DFT results

- Mg2Zn3Ge (magnesium zinc germanide) in R-3m: r2SCAN formation energy per atom 0.0 eV atom⁻¹
- Na-Sr-Sn compound NaSrSn2 in Cmcm: r2SCAN formation energy per atom -0.5 eV atom⁻¹
- Sr3MgGa2 in P4/mmm: r2SCAN formation energy per atom -0.3 eV atom⁻¹
- La2Cl5 in P21/m: r²SCAN+rVV10 formation energy per atom -2.7 eV atom⁻¹
- Na2OsO5 (sodium osmium oxide) in Cc: r2SCAN formation energy per atom -1.4 eV atom⁻¹
- Zr2CoPd in Amm2: r2SCAN formation energy per atom -0.4 eV atom⁻¹
- LiVF4 (lithium vanadium fluoride) in P2_1/c: r²SCAN+U formation energy per atom -3.2 eV atom⁻¹
- La-Cu-Ga-Al compound LaCu2GaAl in I-4m2: r2SCAN formation energy per atom -0.4 eV atom⁻¹
- Ca-Y-Au-In compound CaY2Au3In3 in Amm2: r2SCAN formation energy per atom -0.8 eV atom⁻¹
- MgSb2O2(PO4)2 in P1: r2SCAN formation energy per atom -2.1 eV atom⁻¹
- CaGa2O(BO3)2 in R32: r2SCAN formation energy per atom -2.5 eV atom⁻¹
- Hf-Pt-Zn compound Hf2Pt3Zn2 in C2/m: r2SCAN formation energy per atom -0.9 eV atom⁻¹
- Li2AuBi in F-43m: r2SCAN formation energy per atom -0.5 eV atom⁻¹
- Mg-Zr-Pt compound Mg3ZrPt2 in Pmc2_1: r2SCAN formation energy per atom -0.8 eV atom⁻¹
- TiH2Cl3 in P6_3/mmc: r²SCAN+U+rVV10 formation energy per atom -1.2 eV atom⁻¹
- RbMnF4 (rubidium manganese fluoride) in P2_1/c: r²SCAN+U formation energy per atom -3.0 eV atom⁻¹
- SrPd4B in P6/mmm: r2SCAN formation energy per atom -0.5 eV atom⁻¹
- Mg-Sn-Bi compound MgSnBi2 in I-42d: r²SCAN+rVV10 formation energy per atom 0.0 eV atom⁻¹
- Mo-Mn-Ru compound MoMn4Ru in F-43m: r2SCAN formation energy per atom 0.1 eV atom⁻¹
- Tl2PdBr2Cl2 in Cmmm: r²SCAN+rVV10 formation energy per atom -0.9 eV atom⁻¹
- Rb3DySc2Se6 (rubidium dysprosium scandium selenide) in C2/m: r²SCAN+rVV10 formation energy per atom -1.9 eV atom⁻¹
- C5H5BO4 in P2_1/c: r²SCAN+rVV10 formation energy per atom -0.7 eV atom⁻¹
- Sr-Al compound Sr8Al7 in P2_13: r2SCAN formation energy per atom -0.2 eV atom⁻¹
- Zr-Co compound Zr2Co3 in Immm: r2SCAN formation energy per atom -0.2 eV atom⁻¹